orthorhombic ZnSnN2 (Pna21), pair: Sn Zn; PET-MAD, in a cluster expansion on structures that the potential relaxed and DFT didn't; order–disorder transition temperature from an MLIP-based cluster expansion 1940 K; onset temperature of the fully disordered phase (ML-potential cluster expansion) 2000 K; cluster-expansion antisite content at 1000 K based on a machine-learning force field 0.0 %; E_ord (MLIP-CE) 108 meV atom⁻¹